Calculated properties

1. bare Cu(111) substrate, ordered monolayer of the thiol C12H26S (R-SH → RS* + ½ H2, R = dodecyl), coverage 5.21 molecules nm⁻², 2 per surface cell: rev-vdW-DF2 (remark: this kind of calculation missed its lab check; without the metal adatoms that real thiolates bind; such changes were mostly too negative) change in work function after coating (Δφ) -1.44 eV
2. bare Ag(111) substrate, ordered monolayer of the phosphonic acid C8H19O3P (R-PO(OH)2 → RPO3H* + ½ H2, R = octyl), coverage 4.63 molecules nm⁻², 1 per surface cell: optB88-vdW on rev-vdW-DF2 geometries (remark: this kind of calculation missed its lab check; such changes were mostly too negative; noisy by about 0.05 eV) change in work function after coating (Δφ) -0.81 eV
3. adsorbate-free Cu2O(111), ordered monolayer of the phosphonic acid C11H25O3P (R-PO(OH)2 → RPO3H* + H*, R = undecyl, H* on a surface anion), coverage 4.84 molecules nm⁻², 3 per surface cell: optB88-vdW on rev-vdW-DF2 geometries (remark: this kind of calculation missed its lab check; such changes were mostly too negative; a non-stoichiometric surface may be more stable; not every molecule is bonded to the surface; protons moved, so the layer isn't quite the equation's product; includes a rearrangement of the surface) work function change upon coating (vacuum level shift, no band bending) -1.05 eV
4. adsorbate-free α-Al2O3(0001), ordered monolayer of the phosphonic acid C12H27O3P (R-PO(OH)2 → RPO3H* + H*, R = dodecyl, H* on a surface anion), coverage 5.11 molecules nm⁻², 1 per surface cell: r²SCAN+rVV10 on rev-vdW-DF2 geometries (remark: this kind of calculation missed its lab check; such changes were mostly too negative; protons moved, so the layer isn't quite the equation's product; includes a rearrangement of the surface) work function change upon coating (vacuum level shift, no band bending) -0.06 eV
5. bare monoclinic HfO2(001), ordered monolayer of the sulfonic acid C8H18O3S (R-SO3H → RSO3* + H*, R = octyl, H* on a surface anion), 3.79 molecules per nm², 1 per cell: optB88-vdW on rev-vdW-DF2 geometries (remark: this kind of calculation missed its lab check; such changes were mostly too negative) work function change upon coating (vacuum level shift, no band bending) -1.29 eV
6. bare Mo(110) substrate, ordered monolayer of the carboxylic acid C19H38O2 (R-COOH → RCOO* + ½ H2, R = octadecyl), coverage 4.09 molecules nm⁻², 2 per surface cell: r²SCAN+rVV10 on rev-vdW-DF2 geometries (remark: this kind of calculation missed its lab check; such changes were mostly too negative; a carboxylate has bent over, and binds through its carbon too) change in work function after coating (Δφ) -0.95 eV
7. α-quartz SiO2(0001) with 9.7 geminal silanols per nm², ordered monolayer of the aminosilane C16H21NSi (O-H* + R-SiMe2(NMe2) → O-SiMe2R* + HNMe2, R = biphenyl-4-yl), 3.25 molecules per nm², 2 per cell: r²SCAN+rVV10 on rev-vdW-DF2 geometries (remark: this kind of calculation missed its lab check; such changes were mostly too negative) work function change upon coating (vacuum level shift, no band bending) -1.58 eV
8. bare W(110) substrate, ordered monolayer of the alkyne C12H5F17 (R-C≡CH → RCC* + ½ H2, R = 1H,1H,2H,2H-perfluorodecyl), coverage 2.83 molecules nm⁻², 1 per surface cell: rev-vdW-DF2 (remark: this kind of calculation missed its lab check; such changes were mostly too negative) change in work function after coating (Δφ) 0.34 eV
9. bare Co(0001), ordered monolayer of the amine C6H7N (R-NH2 → RNH2*, R = phenyl), 4.76 molecules per nm², 2 per cell: rev-vdW-DF2 (remark: this kind of calculation missed its lab check; such changes were mostly too negative) change in work function after coating (Δφ) -2.33 eV
10. bare (101) surface of anatase TiO2, ordered monolayer of the carboxylic acid C5H10O2 (R-COOH → RCOO* + H*, R = butyl, H* on a surface anion), coverage 5.17 molecules nm⁻², 2 per surface cell: rev-vdW-DF2 (remark: this kind of calculation missed its lab check; such changes were mostly too negative; protons moved, so the layer isn't quite the equation's product) work function change upon coating (vacuum level shift, no band bending) -1.55 eV
11. adsorbate-free TiN(100), ordered monolayer of the alkyne C10H18 (R-C≡CH → RCC* + ½ H2, R = octyl), coverage 4.48 molecules nm⁻², 2 per surface cell: BEEF-vdW on rev-vdW-DF2 geometries (remark: this kind of calculation missed its lab check; such changes were mostly too negative) change in work function after coating (Δφ) 0.83 eV
12. bare Ni(111) substrate, ordered monolayer of the thiol C4H10S (R-SH → RS* + ½ H2, R = butyl), coverage 5.5 molecules nm⁻², 2 per surface cell: BEEF-vdW on rev-vdW-DF2 geometries (remark: this kind of calculation missed its lab check; such changes were mostly too negative) change in work function after coating (Δφ) -1.59 eV
13. bare Ta(110), ordered monolayer of the thiol C12H26S (R-SH → RS* + ½ H2, R = dodecyl), 3.72 molecules per nm², 2 per cell: optB88-vdW on rev-vdW-DF2 geometries (remark: this kind of calculation missed its lab check; such changes were mostly too negative; noisy by about 0.05 eV) change in work function after coating (Δφ) -2.08 eV
14. pristine (-111) facet of monoclinic-phase ZrO2, ordered monolayer of the amine C12H27N (R-NH2 → RNH2*, R = dodecyl), coverage 4.51 molecules nm⁻², 2 per surface cell: optB88-vdW on rev-vdW-DF2 geometries (remark: this kind of calculation missed its lab check; such changes were mostly too negative) work function change upon coating (vacuum level shift, no band bending) -2.39 eV
15. bare Ru(0001) substrate, ordered monolayer of the phosphonic acid C4H11O3P (R-PO(OH)2 → RPO3* + H2, R = butyl), coverage 3.17 molecules nm⁻², 1 per surface cell: optB88-vdW on rev-vdW-DF2 geometries (remark: this kind of calculation missed its lab check; such changes were mostly too negative; noisy by about 0.05 eV) change in work function after coating (Δφ) -0.84 eV
16. 4H-SiC(0001), with one OH on each top Si atom, ordered monolayer of the silanetriol C8H20O3Si (O-H* + R-Si(OH)3 → O-Si(OH)2R* + H2O, R = octyl), coverage 4.07 molecules nm⁻², 1 per surface cell: rev-vdW-DF2 (remark: this kind of calculation missed its lab check; on the hexagonally stacked one of this polytype's two terraces; such changes were mostly too negative; the silanes aren't cross-linked) work function change upon coating (vacuum level shift, no band bending) 0.40 eV
17. pristine (001) facet of monoclinic-phase WO3, ordered monolayer of the phosphonic acid C11H25O4P (R-PO(OH)2 → RPO3H* + H*, R = 11-hydroxyundecyl, H* on a surface anion), coverage 3.69 molecules nm⁻², 2 per surface cell: BEEF-vdW on rev-vdW-DF2 geometries (remark: this kind of calculation missed its lab check; such changes were mostly too negative; protons moved, so the layer isn't quite the equation's product) work function change upon coating (vacuum level shift, no band bending) -1.77 eV